DFT results

## a free-standing (001) film of 6 cation layers cut from polar orthorhombic (Pca21) HfO2, polar axis c, at +3% biaxial strain, with 1 × (OH⁻ added on the positive face and H⁺ added on the negative face) per 28 Å² cell
PBEsol on r²SCAN+rVV10 geometries results
remark: not checked against measurements; sensitive to the arrangement of H
electron potential energy in vacuum outside the positive polar surface minus that outside the negative one: 0.55 eV

## isolated slab with 6 metal-atom layers built from bulk ferroelectric Pca21 ZrO$_2$ in the (001) orientation, polar axis c, with 1 × (F⁻ added on the positive face and H⁺ added on the negative face) per 27 Å² cell
LDA on r²SCAN+rVV10 geometries results
remark: not checked against measurements; sensitive to the arrangement of H
electron potential energy in vacuum outside the positive polar surface minus that outside the negative one: -0.17 eV

## isolated slab with 5 metal-atom layers built from bulk ferroelectric Pca21 Hf$_{0.5}$Zr$_{0.5}$O$_2$ in the (111) orientation, polar axis c, Hf and Zr in alternate planes, 1×2 cell, with 3 × (OH⁻ added on the positive face and H⁺ added on the negative face) per 91 Å² cell
r²SCAN+rVV10 results
remark: not checked against measurements; sensitive to the arrangement of H
electron potential energy in vacuum outside the positive polar surface minus that outside the negative one: 0.79 eV
ΔIP vs. bare film (bulk VBM reference, mean of both surfaces): -1.10 eV